Computed values

compound	symmetry	system	method	volume [Å³ per atom]
KMgN3O6	R3, no. 146	-	r2SCAN	12.0
SrMg2AsP	P3m1, no. 156	SL with (m, n) = (1, 1)	SOGGA	23.5